Computed values

monoclinic InNbO4 (indium niobium oxide) in C2/m, (001) surface, thickness t = 13.3 Å
functional: HSE06 hybrid DFT
average nearest-neighbor distance ⟨dNN⟩: 1.919 Å
z_max − z_min of the slab's atomic positions: 13.40 Å
minimum interatomic distance: 1.682 Å

orthorhombic Cu2ZnO3 (copper zinc oxide) in Pmmn, (100) surface, thickness t = 7.8 Å
functional: r2SCAN meta-GGA
average nearest-neighbor distance ⟨dNN⟩: 1.894 Å
z_max − z_min of the slab's atomic positions: 6.057 Å
minimum interatomic distance: 1.837 Å

monoclinic AgMnO4 (silver manganese oxide) in P2_1/c, (010) surface, thickness t = 12.5 Å
functional: r2SCAN meta-GGA
average nearest-neighbor distance ⟨dNN⟩: 1.711 Å
z_max − z_min of the slab's atomic positions: 11.49 Å
minimum interatomic distance: 1.590 Å

Pd3Au4 in Immm, (010) surface, 9.8 Å film
functional: r2SCAN meta-GGA
average nearest-neighbor distance ⟨dNN⟩: 2.808 Å
z_max − z_min of the slab's atomic positions: 7.887 Å
minimum interatomic distance: 2.792 Å

Ba2HfO4 in I4/mmm, (001) surface, 13.3 Å film
functional: r2SCAN meta-GGA
average nearest-neighbor distance ⟨dNN⟩: 2.272 Å
z_max − z_min of the slab's atomic positions: 10.89 Å
minimum interatomic distance: 2.057 Å

trigonal CsRbPtC2 (cesium rubidium platinum carbide) in P3m1, (11-20) surface, thickness t = 5.5 Å
functional: HSE06 hybrid DFT
average nearest-neighbor distance ⟨dNN⟩: 2.107 Å
z_max − z_min of the slab's atomic positions: 3.795 Å
minimum interatomic distance: 1.260 Å

Rh4PdAl5 in P4/mmm, (110) surface, 4.2 Å film
functional: r2SCAN meta-GGA
average nearest-neighbor distance ⟨dNN⟩: 2.537 Å
z_max − z_min of the slab's atomic positions: 2.076 Å
minimum interatomic distance: 2.517 Å

rhombohedral In2ZrI6 (indium zirconium iodide) in R-3, freestanding sheet, 2 ML
functional: r2SCAN+rVV10
average nearest-neighbor distance ⟨dNN⟩: 2.978 Å
distance between the outermost atomic planes: 9.750 Å
avg. interlayer spacing: 6.428 Å

monoclinic Hf2Ta3Si4 (hafnium tantalum silicide) in P2_1/c, (010) surface, thickness t = 10.2 Å
functional: r2SCAN meta-GGA
average nearest-neighbor distance ⟨dNN⟩: 2.560 Å
z_max − z_min of the slab's atomic positions: 9.038 Å
minimum interatomic distance: 2.405 Å

orthorhombic Y-Pd-Au compound YPd3Au4 (100) in Immm, thickness t = 4.0 Å
functional: r2SCAN meta-GGA
average nearest-neighbor distance ⟨dNN⟩: 2.744 Å
z_max − z_min of the slab's atomic positions: 2.289 Å
minimum interatomic distance: 2.711 Å

HfAsP in P4/nmm, (100) surface, 3.6 Å film
functional: r2SCAN meta-GGA
average nearest-neighbor distance ⟨dNN⟩: 2.490 Å
z_max − z_min of the slab's atomic positions: 3.054 Å
minimum interatomic distance: 2.470 Å

orthorhombic URuB4 (uranium ruthenium boride) in Cmmm, (010) surface, thickness t = 4.7 Å
functional: r2SCAN meta-GGA
average nearest-neighbor distance ⟨dNN⟩: 1.988 Å
z_max − z_min of the slab's atomic positions: 3.508 Å
minimum interatomic distance: 1.741 Å